Computed values

formula	case	method	remark	initial-state O 1s core-level binding energy shift relative to the O average in the defect-free film [eV]	initial-state ΔBE(O 1s) vs. the same atom without the defect [eV]
amorphous oxide with a metal composition of In:Ga:Zn = 3:1:2	O atom (bonded to 1 In and 2 Ga; 2.65 Å from the defect) at an O vacancy holding one H (charge -1; as H on metal; the missing O was bonded to 1 In and 2 Zn; nearest metals Zn at 1.8 Å, In at 1.9 Å, Zn at 1.9 Å, In at 3.1 Å and Ga at 3.5 Å)	DFT-r2SCAN	not checked against measurements; a learned potential made the glass; it may ionize in a larger cell; metals trap two of the electrons, and in HSE06 such forms are almost never as stable as charge +1; without the cell's charged background, about 0.2 eV higher per unit of positive charge; with the core hole its sign may differ	0.48	-0.27
amorphous In-Ga-Zn oxide (In:Ga:Zn = 2:3:1)	O atom (bonded to 3 Ga; 3.10 Å from the defect) at an O vacancy holding two H (charge +2; as one H on metal and a hydroxyl; the missing O was bonded to 1 In and 2 Ga; nearest metals Ga at 1.8 Å, In at 2.2 Å, Ga at 2.5 Å, Ga at 3.4 Å and Ga at 3.8 Å)	DFT-r2SCAN	not checked against measurements; a learned potential made the glass; without the cell's charged background, about 0.2 eV higher per unit of positive charge; with the core hole its sign may differ	-0.01	0.01
amorphous InGaO_x (In/Ga = 1/2)	O atom (bonded to 3 Ga; 2.92 Å from the defect) at interstitial H (charge +1; as a hydroxyl; nearest metals Ga at 2.6 Å, Ga at 2.6 Å, Ga at 2.7 Å, Ga at 3.1 Å and In at 3.3 Å)	DFT-r2SCAN	not checked against measurements; a learned potential made the glass; includes a lasting rearrangement of the glass; without the cell's charged background, about 0.2 eV higher per unit of positive charge; with the core hole its sign may differ	0.08	-0.02
amorphous GaZnO_x (Ga/Zn = 1/2)	O atom (bonded to 2 Ga and 1 Zn; 3.30 Å from the defect) at an O vacancy holding two H (charge 0; as two H on metals; the missing O was bonded to 1 Ga and 3 Zn; nearest metals Ga at 1.8 Å, Zn at 2.1 Å, Zn at 2.2 Å, Zn at 3.1 Å and Zn at 3.2 Å)	DFT-r2SCAN	not checked against measurements; a learned potential made the glass; includes a lasting rearrangement of the glass; with the core hole its sign may differ	-0.02	-0.05